[SevenNet-0+D3(BJ) (machine-learned potential)] ScSi2NbO8 (I-4m2), Ga(Si) defect (site 2 of 2), 1 of 6 replaced: substitution energy = 4.65 eV
[SevenNet-l3i5 (machine-learned potential)] Hf2AgSb3 (P-4m2), Nb(Hf) defect, 1 of 8 replaced: substitution energy = 1.00 eV
[WC] Na5C3N6 (Im-3m), O substituting for C, 1 in 6: substitution energy = 2.57 eV
[DFT-LDA] ordered GaP0.4As0.6 (R3m), C(P) defect (site 2 of 2), 1 of 8 replaced (remark: doubtful: it includes the strain energy of another functional's geometry): substitution energy = 3.01 eV
[PET-OMat-S (machine-learned potential)] CuAu4 (R-3m), Ag(Au) defect (next to 12 Au), 1 of 28 replaced: substitution energy = -0.21 eV
[DFT (PBEsol)] Hf3ZrO8 (P-42m), In substituting for Zr, 1 in 4: substitution energy = 7.93 eV
[r2SCAN meta-GGA] InScSi2O7 (C2), Sn(In) defect, 1 of 4 replaced: substitution energy = 1.84 eV
[DFT (PBEsol)] ordered AlTe0.5Se0.25S0.25 (P3m1), Ge(Al) defect (site 2 of 4), 1 of 16 replaced (remark: doubtful: it includes the strain energy of another functional's geometry): substitution energy = 1.50 eV
[r2SCAN+rVV10] layered MnLi2O3, N(O) defect (site 2 of 2), 1 of 18 replaced (remark: doubtful: it includes the strain energy of another functional's geometry): substitution energy = 4.68 eV
[DFT-LDA] SrS2 (I4/mcm), P(S) defect, 1 of 16 replaced (remark: doubtful: it includes the strain energy of another functional's geometry): substitution energy = 2.09 eV
[r2SCAN+rVV10] Ga3AsSb2 (P3m1), Sn(Ga) defect (next to 1 As and 3 Sb), 1 of 12 replaced (remark: doubtful: it includes the strain energy of another functional's geometry): substitution energy = 1.20 eV
[MACE-MPA-0 (machine-learned potential)] Nb2CN (R-3m), Bi(Nb) defect, 1 of 14 replaced: substitution energy = 5.39 eV
[PET-MAD-S 1.6 (machine-learned potential)] Mo2WS4Se2 (P3m1), Br(Se) defect (next to 3 Mo), 1 of 8 replaced (remark: doubtful: it includes the strain energy of another functional's geometry): substitution energy = 0.85 eV
[r2SCAN meta-GGA] W2CTa (R-3m), Bi substituting for Ta, 1 in 7: substitution energy = 2.07 eV
[DFT (PBE)] ordered Mg0.5Cd0.5Te (P-4m2), S(Te) defect, 1 of 16 replaced: substitution energy = -0.51 eV
[rev-vdW-DF2] Sn3CuO4 (P4mm), Sb(Sn) defect (site 3 of 3), 1 of 12 replaced: substitution energy = 0.09 eV
[DFT (PBEsol)] β-MoGe2, Bi(Ge) defect, 1 of 18 replaced (remark: doubtful: it includes the strain energy of another functional's geometry): substitution energy = 2.23 eV
[DFT (PBEsol)] HgCd2S2Te (P3m1), P(S) defect (next to 3 Cd and 1 Hg), 1 of 8 replaced: substitution energy = 1.28 eV
[r2SCAN meta-GGA] Cu (Fm-3m), Al substituting for Cu, 1 in 27: substitution energy = -0.61 eV
[DFT-LDA] Sn2Si5Ge7 (Cm), In(Si) defect (site 3 of 3), 1 of 10 replaced (remark: doubtful: it includes the strain energy of another functional's geometry): substitution energy = 0.43 eV
[PET-OMAD-S (machine-learned potential)] MoTiS3Se (P3m1), Sb(S) defect (site 3 of 3), 1 of 12 replaced (remark: doubtful: it includes the strain energy of another functional's geometry): substitution energy = 2.02 eV
[PET-MAD-S 1.6+D3(BJ) (machine-learned potential)] ordered W0.75Mo0.25Te2 (Pmm2), Br(Te) defect (site 3 of 4), 1 of 16 replaced: substitution energy = 0.03 eV
[rev-vdW-DF2] TaWTe4 (P-6m2), vanadium at the Ta position, 1 of 4 replaced: substitution energy = 0.01 eV
[DFT (PBEsol)] B1 ZrN, B(N) defect, 1 of 16 replaced (remark: doubtful): substitution energy = 2.52 eV
[r2SCAN meta-GGA] CdPb3Se4 (R-3m), Bi(Pb) defect (site 1 of 2), 1 of 12 replaced (remark: doubtful: it includes the strain energy of another functional's geometry): substitution energy = 1.24 eV
[SevenNet-l3i5 (machine-learned potential)] SnHfSr2O6 (C2/m), Pb(Sn) defect, 1 of 4 replaced: substitution energy = 2.81 eV
[DFT (PBEsol)] B20 NiSi (P213), Sb substituting for Si, 1 in 16: substitution energy = 2.37 eV
[rev-vdW-DF2] Mo2SSeTe2 (P3m1), Fe substituting for Mo (next to 3 S and 3 Te), 1 in 8: substitution energy = 1.83 eV
[DFT (PBEsol)] B2 ScCu (Pm-3m), W substituting for Sc, 1 in 16 (remark: doubtful: it includes the strain energy of another functional's geometry): substitution energy = 2.27 eV
[DFT-LDA] ordered Sn0.2Si0.8C (R3m), As(C) defect (site 3 of 5), 1 of 20 replaced (remark: doubtful): substitution energy = 2.32 eV
[MACE-MPA-0 (machine-learned potential)] Ni3Sn (P63/mmc), Pb substituting for Sn, 1 in 6: substitution energy = 1.30 eV
[SevenNet-0 (machine-learned potential)] Ga2Te5 (I4/m), Ge substituting for Ga, 1 in 8: substitution energy = 0.57 eV